Within PBEsol, neutral V_{Ti} (site 1 of 2) in Pt12NbTi3 in P4/mmm, no. 123 (32-atom cell) is found to have a DOS within ~0.4 eV of EF of 0.543 states/eV per atom. Pt2MnTa in P4/mmm, no. 123 was studied in TM (remark: doubtful: the average over energy may be far from the value at the Fermi level itself, and can even change the other way), where its DOS within ~0.4 eV of EF equals 0.428 states/eV per atom and its DOS spin polarization near EF equals -52.33 %. Within HSE06, neutral V_{Ge} in Ni3PtGeSi3 in R3, no. 146 (32-atom cell) is found to have a DOS within ~0.4 eV of EF of 0.232 states/eV per atom. A neutral As-on-S antisite in USAs in P4/nmm (24-atom cell) was studied in PBEsol, where its DOS within ~0.4 eV of EF equals 1.627 states/eV per atom, its DOS spin polarization near EF equals 69.95 %, its net spin magnetic moment per cell equals 17.17 μ_B and its maximum atom-resolved spin moment equals 1.877 μ_B. B substituting for C in Fe2CoGaC in P2/m (1 in 6) was studied in r²SCAN, where its DOS within ~0.4 eV of EF equals 0.588 states/eV per atom, its DOS spin polarization near EF equals -41.72 %, its net spin magnetic moment per cell equals 31.74 μ_B and its maximum atom-resolved spin moment equals 2.179 μ_B. Within HSE06, Cr_{Mn} in orthorhombic Al6Mn (1 in 4) is found to have a DOS within ~0.4 eV of EF of 0.227 states/eV per atom. Within MS1, Mn_{Mg} (next to 4 In and 8 Mg) in ordered Mg3In0.5Al0.5 in P4/mmm, no. 123 (1 in 24) is found to have a DOS within ~0.4 eV of EF of 0.416 states/eV per atom, a DOS spin polarization near EF of -4.75 % and a maximum atom-resolved spin moment of 4.018 μ_B. Within r²SCAN+SOC, RhLaSi2 in C2/c, no. 15 is found to have a DOS within ~0.4 eV of EF of 0.505 states/eV per atom. Within HSE06, Sc_{Ta} in θ-TaN (1 in 18) is found to have a DOS within ~0.4 eV of EF of 0.211 states/eV per atom. Neutral V_{Pd} (7-fold site) in Ag2Pd7Ca3 in C2/m, no. 12 (36-atom cell) was studied in PBEsol (remark: doubtful: it relaxed to a cell whose proportions differ from the given one's by over 8%), where its DOS within ~0.4 eV of EF equals 0.469 states/eV per atom. Within HSE06, Ga_{Ge} (4-fold site) in Au4Sr2Ge3As in C222, no. 21 (1 in 9) is found to have a DOS within ~0.4 eV of EF of 0.324 states/eV per atom. Within MS-B86bl, 5H-AlCaSi is found to have a DOS within ~0.4 eV of EF of 0.322 states/eV per atom. Within r²SCAN+rVV10, bcc Fe in Im-3m is found to have a DOS within ~0.4 eV of EF of 0.756 states/eV per atom, a DOS spin polarization near EF of -61.11 % and a maximum atom-resolved spin moment of 2.775 μ_B. Experimentally, it has an ordered moment of 2.2 μB (for Fe, polarized neutron diffraction). Si substituting for Se in 1T-PtSe2 in P-3m1 (1 in 18) was studied in r²SCAN+D3(BJ), where its DOS within ~0.4 eV of EF equals 0.181 states/eV per atom. WHfSi in Pnma, no. 62 was studied in N12, where its DOS within ~0.4 eV of EF equals 0.409 states/eV per atom. Sc6Si2GeBr6 in C2/m was studied in vdW-DF-C09, where its DOS within ~0.4 eV of EF equals 0.242 states/eV per atom.